First-principles data

- a-GaZnO (Ga:Zn = 5:1), O atom (neighbours Ga at 1.85 Å (which has 4 O), Ga at 1.88 Å (3 O), Zn at 2.18 Å (5 O); 2.71 Å from the defect) at an O vacancy (charge 0; the missing O was bonded to 3 Ga; nearest metals Ga at 1.5 Å, Ga at 1.9 Å, Ga at 2.5 Å, Ga at 3.1 Å and Ga at 3.5 Å): LAK ΔSCF on r2SCAN geometries (remark: not checked against measurements; a learned potential made the glass) O 1s core-level binding energy shift relative to the O average in the defect-free film -0.40 eV
- Bi-substituted rutile TiO2 with interstitial hydrogen (8-f.u. supercell, 1 Bi_Ti, 1 H_i), stress-free P1 cell, most stable atomic arrangement found, axes from the ideal rutile unit cell (a ≤ b): LDA (remark: the same calculation in r2SCAN+rVV10 missed its lab check; the cell is polar, so this may be a frozen ferroelectric's response; undoped rutile TiO2 comes out much too soft) ω_soft (E ∥ a) 204 cm⁻¹, soft phonon frequency for polarization along b 123 cm⁻¹, wavenumber of the soft transverse optical phonon polarised along c 107 cm⁻¹, ratio of the soft-mode dielectric strength to the ionic permittivity along a 0.37, b-axis soft-mode contribution normalized to the b-axis ionic dielectric constant 0.10, soft-mode share of the c-axis lattice permittivity 0.23
- the gas-phase reaction GeCl3(NEtMe) → GeCl2(NEtMe) + Cl: a collision-limit estimate on r2SCAN-D4//PBE0-D3(BJ) (remark: not checked against measurements) log₁₀ of the upper-bound high-pressure-limit rate coefficient in s⁻¹ at 200 °C -21.2, log₁₀ of the upper-bound high-pressure-limit rate coefficient in s⁻¹ at 300 °C -14.5, log₁₀ of the upper-bound high-pressure-limit rate coefficient in s⁻¹ at 400 °C -9.8
- MgO(100), bare before modification, with each of 0.7 O per nm² replaced by 2 Br, cell area 1.41 nm²: rev-vdW-DF2//r2SCAN+rVV10 change in vacuum level on surface modification, aligned to the potential in the slab interior 1.21 eV
- gas-phase dissociative electron attachment e⁻ + ZrPhCl3 → ZrPhCl2⁻ + Cl: B2GP-PLYP-D3(BJ)//ωB97X-D3(BJ) (remark: not checked against measurements; a ground state's spin is unsure) thermochemical onset at 0 K 3.97 eV
- gaseous In(iPr-fmd)2, name: bis(N,N'-diisopropylformamidinato)indium: ωB97M-V//ωB97X-D3(BJ) energy change on structural relaxation of the cation after vertical ionization -1.43 eV, energy change on anion relaxation after vertical electron attachment (with structural rearrangement) -0.96 eV
- Mo–O bond cleavage in MoO2(OH)-OMoO2OH (a cluster model of MoO3) by H2O2 in aqueous solution with the reagent's O–O bond left intact, 1 M etchant, 3 more waters treated explicitly, bond from the metal to the incoming group forms first: LC-ωPBE-D3(BJ)/SMD//B3LYP-D4 (remark: this method missed its lab check; the change with temperature is unreliable; the metal has fewer neighbors than in many solids, so may react far more easily than its film; the metal may hold too few waters; ωB97M-V's barriers on metals are below measured ones; forms with a further bridge, which can be much lower, were left out) log10 of the Eyring rate constant per bond (s⁻¹) at 80 °C and 1 M etchant 3.2
- amorphous SiO2 with 4.1 OH per nm², band of the O-H stretch of OH bonded to Si (2 modes per cell) at the reacting site before the step O-H* + Si(nPr)(OMe)3 → O-Si(nPr)(OMe)2* + MeOH, 1.5 nm² cell: r2SCAN+rVV10 (remark: not checked against measurements; one small patch, and a learned potential made the glass) integrated IR absorption intensity per cell, polarised along the surface normal 65 km/mol